Computed values

crystal; symmetry; case; functional; remark; result; observed
CdI2-type Se₂Sn; -; indium-for-tin substitution, 1-in-9 doping, with -1% equibiaxial strain parallel to (0001); rev-vdW-DF2; -; "calculated width of the largest electronic gap close to EF 0.373 eV; calculated electronic gap between occupied and empty levels 0.000 eV"; undoped Se2Sn (CdI2 type (C6), P-3m1): band gap = 1.0 eV (indirect)
ordered Sn₀.₅Ge₀.₅S₀.₅Se₁.₅; #156; phosphorus-for-selenium substitution (site 3 of 3), 1/12 substitution; PBE+D3; doubtful: it relaxed to a cell whose proportions differ from the given one's by over 8%; "M_tot per cell 0.000 μB; largest atomic spin magnetic moment 0.000 μB"; -